First-principles data

SevenNet-0 (machine-learned potential) run on Pt5NiFe (space group No. 44) finished: formation energy per atom = -0.04 eV atom⁻¹
r2SCAN+D3(BJ) run on ordered Bi2Te1.5Se0.5S (space group No. 8) finished: formation energy per atom = -0.38 eV atom⁻¹
PET-OMAD-S (machine-learned potential) run on AgSbSe (space group Pnma) finished: formation energy per atom = -0.04 eV atom⁻¹
PET-OMAD-S (machine-learned potential) run on Pt5Ag3Ta (space group No. 44) finished: formation energy per atom = -0.21 eV atom⁻¹
AM05 run on Sr3Ta2O8 (space group R-3m) finished: formation energy per atom = -3.13 eV atom⁻¹
LDA run on GaHf5 (space group No. 65) (remark: doubtful: it includes the strain energy of another functional's geometry) finished: formation energy per atom = -0.14 eV atom⁻¹
r2SCAN+SOC run on Au2RhBa5 (space group No. 55) (remark: doubtful: it includes the strain energy of another functional's geometry) finished: formation energy per atom = -0.51 eV atom⁻¹
MACE-MPA-0 (machine-learned potential) run on ZnCuRhHf (space group No. 216) finished: formation energy per atom = -0.44 eV atom⁻¹
MACE-MPA-0 (machine-learned potential) run on copper(II) niobate (space group No. 2) (remark: not the ground state) finished: formation energy per atom = -2.23 eV atom⁻¹
r²SCAN run on PdPt3P2Te6 (space group C2/m) finished: formation energy per atom = -0.29 eV atom⁻¹
SCAN+rVV10 run on HgLi2Br4 (space group No. 82) finished: formation energy per atom = -1.34 eV atom⁻¹
HSE06 run on Co2In3AgCu4 (space group Amm2) (remark: doubtful: it includes the strain energy of another functional's geometry) finished: formation energy per atom = 0.08 eV atom⁻¹